DFT results

We ran r2SCAN meta-GGA on Ag$_{4}$AuSc$_{5}$ [P4/mmm] and found that its interband imaginary permittivity ε″ at 3 eV is 7.7 and its interband imaginary permittivity ε″ at 5 eV is 6.3. When Y$_{3}$Zn$_{4}$Zr [P4/mmm] is calculated with r2SCAN meta-GGA, the PDOS(E$_{F}$) of yttrium 4d orbitals per eV per atom of Y is 1.26, the PDOS(E$_{F}$) of zirconium 4d orbitals per eV per atom of Zr is 0.78 and the PDOS(E$_{F}$) of zinc 3d orbitals per eV per atom of Zn is 0.018. When CoGeLa$_{3}$ [P2$_{1}$/m] is calculated with r2SCAN meta-GGA, the average interband ε₂ between 800 and 2500 nm is 29. We ran r2SCAN meta-GGA on Rb2NaRh3F12 [R-3m] and found that its Bader volume averaged over Rb sites is 30.3 Å^3, its Bader volume averaged over Na sites is 7.8 Å^3, its Bader volume averaged over Rh sites is 12.2 Å^3 and its Bader volume averaged over F sites is 15.0 Å^3. When Br$_{2}$F$_{2}$K$_{2}$Mn [I4/mmm] is calculated with r2SCAN+U, the K 3p orbital occupancy per atom is 6.0, the occupied K 3p band center relative to the valence band maximum is -11.96 eV, the Mn 3d orbital occupancy per atom is 5.2, the occupied Mn 3d band center relative to the valence band maximum is -2.33 eV, the Br 4p orbital occupancy per atom is 5.7 and the occupied Br 4p band center relative to the valence band maximum is -1.34 eV. When SrCu2GeSe4 [Pmn21] is calculated with r2SCAN with spin–orbit coupling, the r2SCAN gap with SOC is 0.91 eV. We ran HSE06 hybrid DFT on C10H28Cl2N2O2S2 [P-1] and found that its calculated direct gap E$_{g}$^dir is 6.19 eV and its calculated E$_{g}$ (with SOC) is 6.12 eV. We ran r2SCAN+rVV10 on CdHo$_{2}$S$_{4}$ spinel and found that its bulk modulus K is 72 GPa.